Calculated properties

| crystal | space group | functional | remark | formation energy referenced to the P2/m phases of Mg$_{2}$HfTiN$_{4}$ and Zn$_{2}$HfTiN$_{4}$ [meV per atom] |
|---|---|---|---|---|
| HfMgN$_{4}$TiZn | P2/m, monoclinic | rSCAN | doubtful: it includes the strain energy of another functional's geometry | -10.39 |